First-principles data

ZrSn2S6 [C2/m], -0.75% biaxial strain in the (001) plane; r2SCAN+D3(BJ); largest S–ligand distance in the first coordination shell 2.598 Å; lattice strain Δd/d$_{0}$ of the (001) planes 0.514 %
VNbC$_{2}$ [R-3m, #166]; DFT-PBEsol; V/N 10 Å3/atom
Ba$_{2}$SnTiO$_{6}$ [P4/mmm, #123]; DFT-PBE; lowest ω$_{opt}$(Γ) (< 0 if imaginary) -306.8 cm^-1
Pt$_{3}$IrGe$_{2}$Si$_{2}$ [Pm, #6], biaxially strained by +1.5% in the (010) plane; PET-MAD-S 1.6 (machine-learned potential); V/N 16 Å3/atom
Cd$_{3}$SnSe$_{3}$Te [P3m1, #156]; DFT-PBE; calculated lowest direct bandgap 0.712 eV
ordered Cd$_{0.2}$Zn$_{0.8}$O [R3m, #160]; DFT-PBE; calculated lowest direct bandgap 0.152 eV
VAlO3 [R-3], -3% biaxial strain in the (0001) plane; DFT-PBEsol; DOS near E$_{F}$ (about ±0.2 eV) 0.358 states/eV per atom; spin polarisation of the electronic states near the Fermi level -87.61 %; highest spin moment of any atom 0.703 μB; energy difference ΔE with respect to the unstrained lattice 15.20 meV/atom; mean in-plane stress (negative in compression) -6.535 GPa
ordered SrHf$_{0.5}$Ti$_{0.5}$O$_{3}$ [P4/mmm, #123]; MACE-MPA-0 (machine-learned potential); K$_{0}$ 168 GPa